## B4 ZnO, zinc-site vanadium, orientation-averaged, defect charge +1, spin moment 2 μB, concentration 1·10²⁰ cm⁻³, neglecting scattering by free electrons and holes
HSE06 (partly with r2SCAN force constants) + T-matrix and Boltzmann transport results
remark: the same calculation in r2SCAN missed its lab check on dopants that give free carriers; the defect's scattering is probably a little low; leaves out scattering by the defect's spin or reorientation
kL (T = 200 K): 82.3 W/mK
kL (T = 400 K): 34.7 W/mK
kL (T = 600 K): 21.0 W/mK

## sphalerite ZnSe, selenium-site boron, q = -1, S = 2/2, without phonon–carrier scattering, n_def = 1×10²⁰ cm⁻³
PBEsol (partly with r2SCAN force constants) + T-matrix and Boltzmann transport results
remark: the same calculation in r2SCAN missed its lab check on dopants that give free carriers; the defect's scattering is probably a little low; leaves out scattering by the defect's spin or reorientation; from a small supercell, whose images affect the defect strongly
kL (T = 200 K): 19.9 W/mK
kL (T = 400 K): 10.4 W/mK
kL (T = 600 K): 6.77 W/mK

## alpha-Ge, substitutional iridium, 1 × 10²⁰ cm⁻³ neutral defects, each with 1 unpaired spin
PBEsol (partly with r2SCAN force constants) + T-matrix and Boltzmann transport results
remark: the same calculation in r2SCAN missed its lab check; leaves out scattering by the defect's spin or reorientation; from a small supercell, whose images affect the defect strongly; the host's gap nearly or wholly closes in this functional; sensitive to a small gap between the defect's levels
kL (T = 200 K): 35.3 W/mK
kL (T = 400 K): 20.6 W/mK
kL (T = 600 K): 14.5 W/mK

## m-HfO2, hafnium-site copper, charge -2, 1 unpaired electron, off-site Cu, no free-carrier scattering, 1×10²⁰ cm⁻³, direction-averaged
PBEsol (partly with r2SCAN force constants) + T-matrix and Boltzmann transport results
remark: the same calculation in r2SCAN missed its lab check on dopants that give free carriers; the defect's scattering is probably a little low; leaves out scattering by the defect's spin or reorientation; the host's anharmonic force constants fit less well than usual
kL (T = 200 K): 14.6 W/mK
kL (T = 400 K): 7.89 W/mK
kL (T = 600 K): 5.61 W/mK